Simulation summary

Within DFT-LDA, AlPt₅Ge (space group P4/mmm) is found to have an electronic DOS in a window of about ±0.2 eV centered on the Fermi energy of 0.447 states/eV per atom.
Within r²SCAN, Rh₂Mo (space group Cmcm) is found to have an electronic DOS in a window of about ±0.2 eV centered on the Fermi energy of 0.701 states/eV per atom.
AlCu₂Pd (space group F-43m) was studied in WC, where its electronic DOS in a window of about ±0.2 eV centered on the Fermi energy equals 0.315 states/eV per atom and its mean carrier speed at the Fermi energy equals 10.79 10⁵ m/s.
NiCoLaB₂ (space group I-4m2) was studied in r²SCAN+rVV10, where its electronic DOS in a window of about ±0.2 eV centered on the Fermi energy equals 0.396 states/eV per atom, its polarization-averaged intraband plasma energy equals 3.982 eV, its intraband plasma frequency ωp (E ∥ ab) equals 3.448 eV, its Drude plasma frequency for light polarized along c equals 4.878 eV, its orientation-averaged ρλ product equals 14.91 10⁻¹⁶ Ω m² and its bulk resistivity × MFP, basal plane equals 18.99 10⁻¹⁶ Ω m².
ZnSc₃O (space group P6₃/m) was studied in WC, where its electronic DOS in a window of about ±0.2 eV centered on the Fermi energy equals 1.052 states/eV per atom.
Mn3Ru (space group Pm-3m) was studied in GGA-PBEsol (remark: doubtful), where its electronic DOS in a window of about ±0.2 eV centered on the Fermi energy equals 1.536 states/eV per atom, its mean carrier speed at the Fermi energy equals 3.410 10⁵ m/s, its Voigt–Reuss–Hill shear modulus equals 162.2 GPa, its Young's modulus E in the Hill approximation equals 415.0 GPa, its c11 equals 464.5 GPa and its c12 equals 238.5 GPa.
Within HSE, PtPdF₆ (space group R-3) (+1% uniaxial strain along [0001], other dimensions held) (remark: doubtful: it relaxed to a cell whose proportions differ from the given one's by over 8%) is found to have an electronic DOS in a window of about ±0.2 eV centered on the Fermi energy of 0.546 states/eV per atom, a total energy per atom referenced to zero strain of 0.261 meV per atom and a σ (uniaxial, tension positive) of 0.630 GPa.
CaGeN (space group P4/nmm) was studied in GGA-PBEsol, where its electronic DOS in a window of about ±0.2 eV centered on the Fermi energy equals 0.170 states/eV per atom, its polarization-averaged intraband plasma energy equals 5.529 eV, its intraband plasma frequency ωp (E ∥ ab) equals 6.642 eV, its Drude plasma frequency for light polarized along c equals 1.859 eV, its orientation-averaged ρλ product equals 17.79 10⁻¹⁶ Ω m² and its bulk resistivity × MFP, basal plane equals 12.57 10⁻¹⁶ Ω m².